TiSi2O6 (amorphous), one N2 molecule, at one cell's bottleneck, in a ring of 3 Ti, 4 Si and 7 O atoms, centred 2.21 Å from the nearest atom of the undisturbed glass, closest contact N to O 2.49 Å, at the transition state; r2SCAN+rVV10 (remark: a learned potential made the glass); ω_harm of the guest (highest mode, fixed host) 2480 cm⁻¹; 2nd highest harmonic frequency from the guest-only partial Hessian 300 cm⁻¹; 3rd highest harmonic frequency from the guest-only partial Hessian 250 cm⁻¹; harmonic vibrational frequency of the guest's 4th highest mode with the glass atoms frozen 220 cm⁻¹; harmonic vibrational frequency of the guest's 5th highest mode with the glass atoms frozen 170 cm⁻¹